HISS run on foordite SnNb2O6, Nb-site Zr, doped with 25% zirconium finished: computed gap between filled and empty levels = 1.356 eV, net spin moment of the cell = 1 μB, largest spin moment on one atom = 0.172 μB